DFT results

Formula, Space group, Functional, Result
Hg₂Zn₃S₂Se₃, "R3m, #160", PET-OMAD-S (machine-learned potential), heat of formation -0.48 eV/atom
InBr₂I, "C2/m, #12", r²SCAN+rVV10, volume 34.9 Å³ per atom